{"compound": "Be₂Si₂AsP₃", "space_group": "C2, no. 5", "method": "r²SCAN", "rms displacement at 298 K (Be, a) [Å]": 0.086, "rms displacement at 298 K (Be, b) [Å]": 0.086, "rms displacement at 298 K (Be, c) [Å]": 0.086, "rms displacement at 298 K (Si, a) [Å]": 0.071, "rms displacement at 298 K (Si, b) [Å]": 0.072, "rms displacement at 298 K (Si, c) [Å]": 0.072}
{"compound": "Ag₂MnGaSe₄", "space_group": "I4̄, no. 82", "method": "r²SCAN+rVV10", "rms displacement at 298 K (Ag, c) [Å]": 0.196, "rms displacement at 298 K (Ag, perpendicular to c) [Å]": 0.174, "rms displacement at 298 K (Mn, c) [Å]": 0.138, "rms displacement at 298 K (Mn, perpendicular to c) [Å]": 0.140, "rms displacement at 298 K (Ga, c) [Å]": 0.139, "rms displacement at 298 K (Ga, perpendicular to c) [Å]": 0.134}